First-principles data

Bi4Cu2Mg2Ba3 in P-3m1
functional: SevenNet-l3i5+D3(BJ) (machine-learned potential)
remark: without LO-TO splitting
highest zone-center phonon frequency: 196 cm-1

NbTa4CrB6 in P2/m
functional: PET-OMat-S (machine-learned potential)
remark: without LO-TO splitting
highest zone-center phonon frequency: 696 cm-1

Ga3Al2N4Sb in Cm
functional: PET-OMat-S (machine-learned potential)
remark: without LO-TO splitting
highest zone-center phonon frequency: 612 cm-1

Al2Zr in P6222
functional: DFT-PBEsol
remark: without LO-TO splitting
highest zone-center phonon frequency: 287 cm-1

BiIn2LuTe4 in P2/m
functional: PET-OMat-S (machine-learned potential)
remark: without LO-TO splitting
highest zone-center phonon frequency: 123 cm-1

CuBaOH in P4/nmm
functional: MACE-MPA-0 (machine-learned potential)
remark: without LO-TO splitting
highest zone-center phonon frequency: 734 cm-1

ordered MgMnS1.5Se0.5 in R-3m
functional: PET-OMat-S (machine-learned potential)
remark: not the ground state; without LO-TO splitting
highest zone-center phonon frequency: 351 cm-1

Al5AuMoW in Pmm2
functional: DFT-PBEsol
remark: without LO-TO splitting
highest zone-center phonon frequency: 401 cm-1

GaAl4Pt in P4/mmm
functional: BEEF-vdW
remark: without LO-TO splitting
highest zone-center phonon frequency: 313 cm-1

NbNi2Al3 in P4/mmm
functional: DFT-PBEsol
remark: without LO-TO splitting
highest zone-center phonon frequency: 362 cm-1

Al2LuYO6 in P-3m1
functional: MACE-MPA-0 (machine-learned potential)
remark: without LO-TO splitting
highest zone-center phonon frequency: 824 cm-1

InPt5Co4 in P4/mmm
functional: DFT-PBEsol
remark: without LO-TO splitting
highest zone-center phonon frequency: 259 cm-1

BiInCu2 in Pmm2
functional: DFT-r2SCAN
remark: without LO-TO splitting
highest zone-center phonon frequency: 184 cm-1

InBiCa2S5 in Cmc21
functional: PET-OMat-S (machine-learned potential)
remark: without LO-TO splitting
highest zone-center phonon frequency: 355 cm-1

RhPt2Fe in I-4m2
functional: SevenNet-l3i5 (machine-learned potential)
remark: without LO-TO splitting
highest zone-center phonon frequency: 153 cm-1

CaRuC in P4/nmm
functional: DFT-HSE06
remark: without LO-TO splitting
highest zone-center phonon frequency: 535 cm-1

Ti3Co2Au3 in P-62m
functional: EAM (force field)
remark: without LO-TO splitting
highest zone-center phonon frequency: 283 cm-1

PbLa3N2 in I4/mmm
functional: PET-OMat-S (machine-learned potential)
remark: without LO-TO splitting
highest zone-center phonon frequency: 425 cm-1

LaRuCoSi2 in I-4m2
functional: DFT-PBEsol
remark: without LO-TO splitting
highest zone-center phonon frequency: 425 cm-1

Mn2Ni3AlS8 in R-3m
functional: PET-OMat-S (machine-learned potential)
remark: without LO-TO splitting
highest zone-center phonon frequency: 381 cm-1

RuLaLi2O6 in Fm-3m
functional: BEEF-vdW
remark: without LO-TO splitting
highest zone-center phonon frequency: 783 cm-1

ordered Ge1.5SnSi0.5N4 in Pm
functional: PET-MAD-S 1.6 (machine-learned potential)
remark: without LO-TO splitting
highest zone-center phonon frequency: 919 cm-1

Bi2CaLi2Na2 in R-3m
functional: vdW-DF-C09
remark: without LO-TO splitting
highest zone-center phonon frequency: 342 cm-1

PdPbSe2O6 in C2/c
functional: SevenNet-l3i5 (machine-learned potential)
remark: without LO-TO splitting
highest zone-center phonon frequency: 786 cm-1

BaMgCo5P2 in P4/mmm
functional: MACE-MPA-0 (machine-learned potential)
remark: without LO-TO splitting
highest zone-center phonon frequency: 333 cm-1

CrNa2O4 in R-3, (0001) biaxial strain, ε∥ = +1%, ε⊥ = 0
functional: DFT-r2SCAN
remark: without LO-TO splitting
highest zone-center phonon frequency: 969 cm-1

C4H7BrAtNS2 in Cc
functional: PET-MAD-S 1.6 (machine-learned potential)
remark: without LO-TO splitting
highest zone-center phonon frequency: 3116 cm-1

zinc-blende CdSe in F-43m
functional: DFT-PBEsol
remark: without LO-TO splitting
highest zone-center phonon frequency: 168 cm-1
experiment: zone-centre TO phonon = 169 cm⁻¹ (zincblende, 300 K)

Ti3SrBa2O9 in Cm
functional: SevenNet-l3i5 (machine-learned potential)
remark: without LO-TO splitting
highest zone-center phonon frequency: 740 cm-1

MnAu2Sn in Fm-3m
functional: DFT-PBEsol
remark: without LO-TO splitting
highest zone-center phonon frequency: 131 cm-1

Ga2Co3Ge2 in R-3m
functional: PET-OMat-S (machine-learned potential)
remark: without LO-TO splitting
highest zone-center phonon frequency: 259 cm-1

SrAlGe in P-6m2
functional: DFT-PBEsol
remark: without LO-TO splitting
highest zone-center phonon frequency: 357 cm-1